Compound  Symmetry  Case  Method  Remark  Result
beta-gallia  C2/m  V(Ga)–Hf(Ga), charge state -2, at the Ga site coordinated by 4 O at 1.84–1.87 Å  r2SCAN  such values missed their lab check  initial-state O 1s binding-energy shift from the perfect crystal (mean over 2 atoms 2.0 Å from the defect's centre) -1.11 eV; initial-state O 1s binding-energy shift from the perfect crystal (mean over 4 atoms 2.1 Å from the defect's centre) -1.02 eV; initial-state O 1s binding-energy shift from the perfect crystal (mean over 2 atoms 3.8 Å from the defect's centre) -1.96 eV
alpha-aluminium oxide  -  V(O)–Ca(Al), defect charge of +1  r2SCAN  such values missed their lab check  initial-state O 1s binding-energy shift from the perfect crystal (one atom 2.8 Å from the defect's centre) 0.67 eV; initial-state O 1s binding-energy shift from the perfect crystal (one atom 3.0 Å from the defect's centre) 0.70 eV; initial-state O 1s binding-energy shift from the perfect crystal (one atom 3.1 Å from the defect's centre, the lower in value of 2 sorts there) -0.46 eV; initial-state O 1s binding-energy shift from the perfect crystal (mean over 2 atoms 3.1 Å from the defect's centre, the higher in value of 2 sorts there) 1.00 eV; initial-state O 1s binding-energy shift from the perfect crystal (one atom 4.3 Å from the defect's centre) 0.80 eV
m-hafnium dioxide  -  point defect W(i), defect charge of +4  r2SCAN  such values missed their lab check; the ground state's spin is unsure  initial-state O 1s binding-energy shift from the perfect crystal (one atom 2.0 Å from the defect's centre, the 4th highest in value of 4 sorts there) 1.57 eV; initial-state O 1s binding-energy shift from the perfect crystal (one atom 2.0 Å from the defect's centre, the 3rd highest in value of 4 sorts there) 1.72 eV; initial-state O 1s binding-energy shift from the perfect crystal (one atom 2.0 Å from the defect's centre, the 2nd highest in value of 4 sorts there) 2.00 eV; initial-state O 1s binding-energy shift from the perfect crystal (one atom 2.0 Å from the defect's centre, the highest in value of 4 sorts there) 2.23 eV; initial-state O 1s binding-energy shift from the perfect crystal (one atom 2.1 Å from the defect's centre) 1.79 eV; initial-state O 1s binding-energy shift from the perfect crystal (one atom 2.2 Å from the defect's centre) 1.43 eV
hafnium zirconate  Pc  La(Zr)–Al(Zr), polar orthorhombic, layer-by-layer Hf/Zr ordering on (001), defect charge -2  r2SCAN  such values missed their lab check  initial-state O 1s binding-energy shift from the perfect crystal (one atom 4.1 Å from the defect's centre) -0.59 eV
monoclinic ZrO2  P21/c  N on O's site next to Nb on Zr's site, charge 0, on the O site with 4 Zr at 2.15 to 2.27 Å  r2SCAN  such values missed their lab check  initial-state O 1s binding-energy shift from the perfect crystal (one atom 2.2 Å from the defect's centre, the lower in value of 2 sorts there) 0.07 eV; initial-state O 1s binding-energy shift from the perfect crystal (one atom 2.2 Å from the defect's centre, the higher in value of 2 sorts there) 0.27 eV; initial-state O 1s binding-energy shift from the perfect crystal (one atom 2.3 Å from the defect's centre) 0.06 eV; initial-state O 1s binding-energy shift from the perfect crystal (one atom 2.6 Å from the defect's centre) 0.38 eV; initial-state O 1s binding-energy shift from the perfect crystal (one atom 2.7 Å from the defect's centre) 0.19 eV; initial-state O 1s binding-energy shift from the perfect crystal (one atom 3.1 Å from the defect's centre) 0.02 eV
A-lanthanum(III) oxide  -  Zr(La)–Y(La), defect charge of -1  r2SCAN  such values missed their lab check  initial-state O 1s binding-energy shift from the perfect crystal (one atom 0.9 Å from the defect's centre) -0.02 eV; initial-state O 1s binding-energy shift from the perfect crystal (one atom 2.0 Å from the defect's centre) -0.20 eV; initial-state O 1s binding-energy shift from the perfect crystal (mean over 2 atoms 2.9 Å from the defect's centre) -0.06 eV; initial-state O 1s binding-energy shift from the perfect crystal (mean over 2 atoms 3.0 Å from the defect's centre) 0.21 eV; initial-state O 1s binding-energy shift from the perfect crystal (mean over 2 atoms 3.3 Å from the defect's centre) -0.02 eV; initial-state O 1s binding-energy shift from the perfect crystal (one atom 4.1 Å from the defect's centre) 0.30 eV